First-principles data

| Crystal | Space group | System | Theory | Remark | Result |
|---|---|---|---|---|---|
| orthorhombic Si$_2$N$_2$O | Cmc2$_1$ | nearest-neighbor B$_{\mathrm{Si}}$–P$_{\mathrm{Si}}$ pair, charge -1, spin 1/2, about C1 symmetry, nucleus: P with 1 O at 1.65 Å and 3 N at 1.68 to 1.74 Å, part of the defect and with the most spin | PBEsol on HSE06 geometries | this charge is never the stable one; the isotropic part lacks core polarization; in a test radical the isotropic part was over 25% off the all-electron value | ³¹P isotropic hyperfine interaction a$_{iso}$ 1570 MHz; axial hyperfine parameter b of phosphorus-31 (with A∥ = a + 2b) 109 MHz |
| clean Ir(111) surface | - | Cl atom (in Cl4W; bonded to W) of the adsorbed product of the step WCl5 → WCl4* + Cl*, θ = 0.98 nm⁻² | r²SCAN on r²SCAN+rVV10 geometries | the product may have lower forms | Cl Bader charge (ground state) -0.50 e; Bader charge of Cl with the core hole (hole charge included) 0.04 e; adsorbate Bader electron gain in the core-hole state (overstates charge transfer) 0.84 |
| OsAl | Pm-3m | Mn on Al's site, rich limits set by the pure elements or spontaneous vacancies, ignoring other compounds | r²SCAN | not checked against measurements | solution energy of Mn under Os-rich conditions, relative to bulk Mn -0.45 eV; solution energy of Mn under Al-rich conditions, relative to bulk Mn 0.44 eV |
| bare Ag(111) surface | - | ordered monolayer of the carboxylic acid C13H10O2 (R-COOH → RCOO* + ½ H2, R = biphenyl-4-yl), areal density 4.63 nm⁻², 2-molecule supercell | optB88-vdW on rev-vdW-DF2 geometries | not checked against measurements | monolayer formation energy per molecule from the uncoated substrate and the vapor (negative values favorable) -1.40 eV |
| fluorinated α-Al2O3(0001), with 15.3 bridging F per nm² | - | recoil ejection of Al from the surface, kick along the outward normal to the Al atom, which has 6 Al-O bonds to the surface and lies 2.89 Å below the highest atom, 1.37 nm² cell at 0 K, one trajectory after a recoil of 16.96 eV, the departing fragment being the kicked atoms with any ligands that hung on them, less any that have broken away | r²SCAN molecular dynamics | - | sum of the atomic-sphere magnetic moments of the departing fragment at 50.58 fs 0.00 μB; sum of the atomic-sphere magnetic moments of the departing fragment at 80.56 fs 0.00 μB; sum of the atomic-sphere magnetic moments of the departing fragment at 107.56 fs 0.00 μB; sum of the atomic-sphere magnetic moments of the departing fragment at 128.56 fs 0.00 μB; sum of the atomic-sphere magnetic moments of the departing fragment at 143.55 fs 0.00 μB |
| SiH$_3$N(CH$_2$)(CH$_3$) + NH$_3$ abstraction channel of the gas-phase SiH$_3$N(CH$_3$)$_2$ + NH$_2$ reaction | - | - | ωB97M-V//ωB97X-D3(BJ) | this method missed its lab check on activation energies | activation enthalpy ΔH‡ at 298 K for the doublet pathway from isolated reactants 16.2 kJ/mol |
| wurtzite AlN | - | Ag$_{\mathrm{Al}}$, charge 0, spin 1, about C1 symmetry, nucleus: N with 3 Al at 1.83 to 1.87 Å and 1 Ag at 2.12 Å, 3.49 Å from the atom with the most spin | HSE06 | - | isotropic hyperfine parameter A$_{iso}$ of ¹⁴N 5.59 MHz; ¹⁴N anisotropic hyperfine constant b (A∥ = a + 2b) 6.10 MHz; ¹⁴N nuclear quadrupole coupling constant 2.47 MHz; EFG asymmetry parameter η 0.19; atomic spin population (Voronoi partitioning) 0.265 electrons; s contribution to the site's PAW-sphere spin magnetisation 0.007 electrons |
| interstitially incorporated Ir in amorphous Ga$_2$O$_3$ | - | averaged over the lowest-energy site in each cell | r²SCAN+rVV10 on r²SCAN geometries | not checked against measurements; a learned potential made the glass | transition level (+3/+1) above E$_v$ 1.54 eV |